[HISS] SbS2 (C2/m, no. 12), two-dimensional (2D) nanosheet, 2 layers: computed VBM–CBM gap = 2.25 eV
[DFT-r2SCAN] Mo2W2NbS10 (Cm, no. 8), two-dimensional (2D) nanosheet, 1 layer: work function φ = 5.98 eV
[BLYP] Bi2SSeI2, Te replacing I (TeI) (site 2 of 2) in a sheet, 1 in 12 (remark: doubtful: it includes the strain energy of another functional's geometry): energy of substitution = 1.63 eV
[PBEsol+D3(BJ)] CaGe2O5 (P-1, no. 2), Ag replacing Ge (AgGe) (site 3 of 3), 1 in 8 (remark: doubtful: it includes the strain energy of another functional's geometry): energy of substitution = 7.40 eV
[DFT-PBEsol] Hf3N4 (C2/m), (001) surface, 16.2 Å film: E_vac − E_CBM = 4.29 eV
[MACE-MPA-0 (machine-learned potential)] GaBiO4 (Cmmm), (010) surface, 10.1 Å film: surface energy = 0.28 J m-2
[r²SCAN+D3(BJ)] VNbW2O10 (P4mm), neutral O vacancy (next to 1 V), 28-atom cell: computed largest Eg near the Fermi energy = 2.280 eV, computed energy of the lowest unoccupied state relative to the highest occupied state = 0.050 eV
[r²SCAN+SOC] 1T-ZrTe2 (P-3m1), Pd substituting for Zr, 1 in 9 (remark: doubtful: it includes the strain energy of another functional's geometry): energy of substitution = 3.06 eV
[DFT-HSE06] (001)-oriented Cs3H2F surface (Immm, no. 71), 13.0 Å film: E_vac − E_CBM = 0.63 eV
[DFT-PBEsol] Nb4GeC2Sb (P-6m2, no. 187): mean atomic volume = 14.8 Å3/atom
[DFT (LDA)] hcp Rb (P63/mmc, no. 194), neutral monovacancy (VRb), 36-atom cell: average DOS within approximately ±0.4 eV of the Fermi level = 0.750 states/eV per atom
[rMS-RPBEl] GaRhFeZr (F-43m, no. 216) (remark: doubtful: it includes the strain energy of another functional's geometry): ΔEf = -0.62 eV/atom
[LDA (VWN)] Re6V2Ta3Si (Cmmm, no. 65): average DOS within approximately ±0.4 eV of the Fermi level = 0.460 states/eV per atom
[MVS] Co2CsS2 (I4/mmm, no. 139): total magnetic moment per atom = 1.00 μB per atom
[DFT-PBEsol] TaW3MoN5 (P3m1), neutral O interstitial, 40-atom cell: average DOS within approximately ±0.4 eV of the Fermi level = 0.432 states/eV per atom
[DFT-PBEsol] HgMgI2 (P63/mmc, no. 194): ΔEf = -0.85 eV/atom
[DFT-HSE06] GaIn4As5 (I-4m2, no. 119), neutral Ga-on-In antisite defect (GaIn) (site 1 of 2), 30-atom cell: computed largest Eg near the Fermi energy = 0.395 eV, computed energy of the lowest unoccupied state relative to the highest occupied state = 0.395 eV; vs expt.: Ga0.2In0.8As (alloy, F-43m): band gap = 0.51 eV (film, 300 K, direct; epitaxial single crystal on (100) GaAs, n = 1e17-1e18 cm-3, electroreflectance)
[r²SCAN+D3(BJ)] W4S3Se5 (Pm, no. 6): a-axis length = 5.626 Å, unit-cell parameter b = 3.249 Å, length of lattice vector c = 12.83 Å, β (conventional cell) = 90.02 °
[DFT-HSE06] AlCr3Zn2Se8 (R-3m, no. 166), neutral Se-site vacancy (VSe) (next to 1 Al, 2 Cr and 1 Zn), 28-atom cell: computed energy of the lowest unoccupied state relative to the highest occupied state = 0.000 eV, total spin magnetic moment of the cell = 20 μ_B, largest atomic spin magnetic moment = 3.616 μ_B
[DFT-HSE06] AuRb4ICl2 (P2/m, no. 10), neutral I-site vacancy (VI), 32-atom cell: computed largest Eg near the Fermi energy = 2.881 eV, computed energy of the lowest unoccupied state relative to the highest occupied state = 0.563 eV, total spin magnetic moment of the cell = 1 μ_B, largest atomic spin magnetic moment = 0.009 μ_B
[MACE-MPA-0 (machine-learned potential)] BaFeP (P4/nmm), (101) surface, 10.6 Å film: surface energy = 0.82 J m-2
[DFT-HSE06] (10-11)-oriented Sn4AgPd2 surface (R-3m, no. 166), 7.5 Å film: average DOS within approximately ±0.2 eV of the Fermi level = 0.304 states/eV per atom
[r²SCAN-L] (100)-oriented Bi2HgSn2 surface (P-1, no. 2), 8.8 Å film (remark: doubtful: it includes the strain energy of another functional's geometry): surface energy = 0.22 J m-2
[vdW-DF2] CuCo2NbTi (Pmc21, no. 26) (remark: doubtful: it includes the strain energy of another functional's geometry): ΔEf = -0.09 eV/atom
[DFT-HSE06] CuPt2, (0001)-cut slab, about 13 Å thick, with Ni for the outermost Pt (remark: doubtful): average DOS within approximately ±0.2 eV of the Fermi level = 0.433 states/eV per atom
[DFT-PBEsol] (110)-oriented rock-salt NpSe surface, 8.0 Å film: average DOS within approximately ±0.2 eV of the Fermi level = 3.870 states/eV per atom, spin polarisation near the Fermi level = 91.25 %, largest atomic spin magnetic moment = 3.841 μ_B
[DFT-PBEsol] (001)-oriented Cu4Y3Si2 surface (C2/m, no. 12), 15.3 Å film (remark: doubtful: the cells may differ in a second way, such as a distortion that only some of them made, so their differences needn't come from the stated change): work function φ = 3.09 eV
[r²SCAN+D3(BJ)] HgAg2Br2I2 (C2, no. 5), Zn replacing Ag (ZnAg) (site 1 of 2), 1 in 10: energy of substitution = 0.01 eV
[DFT-r2SCAN] Zn4NiRh3 (P4/mmm, no. 123), Au replacing Rh (AuRh) (8-fold site), 1 in 12: energy of substitution = -0.03 eV
[DFT-HSE06] GaCr2Ti2S8 (Imm2, no. 44), Se replacing S (SeS) (next to 2 Cr, 1 Ga and 1 Ti), 1 in 16: average DOS within approximately ±0.4 eV of the Fermi level = 0.020 states/eV per atom, spin polarisation near the Fermi level = 92.52 %, total spin magnetic moment of the cell = 14 μ_B, largest atomic spin magnetic moment = 2.916 μ_B
[DFT-PBEsol] HfFeP (Pnma), (100) surface, 9.3 Å film: average DOS within approximately ±0.2 eV of the Fermi level = 0.689 states/eV per atom
[optPBE-vdW] Sn2AuCu4Ag (Amm2, no. 38), Zn replacing Ag (ZnAg), 1 in 4: average DOS within approximately ±0.4 eV of the Fermi level = 0.265 states/eV per atom